formula & case & functional & remark & isotropic hyperfine coupling constant a_iso of ⁴³Ca [MHz] & anisotropic ⁴³Ca hyperfine constant b (A∥ = a + 2b) [MHz] \\
\hline
GaN (gallium nitride) & substitutional arsenic on the nitrogen site neighboring substitutional calcium on the gallium site (As_N–Ca_Ga), charge 0, spin 1/2, about C3v symmetry, nucleus: Ca with 4 N at 2.19 to 2.50 Å and 1 As at 2.63 Å, part of the defect, 2.63 Å from the atom with the most spin & r²SCAN on HSE06 geometries & the isotropic part lacks core polarization & -19.8 & -5.63 \\
α-Al2O3 & substitutional calcium on the aluminum site neighboring substitutional magnesium on the aluminum site (Ca_Al–Mg_Al), charge -1, spin 1/2, about C1 symmetry, nucleus: Ca with 6 O at 2.08 to 2.33 Å, part of the defect, 2.12 Å from the atom with the most spin & DD-PBE0 on HSE06 geometries & the isotropic part lacks core polarization & -15.4 & -4.23 \\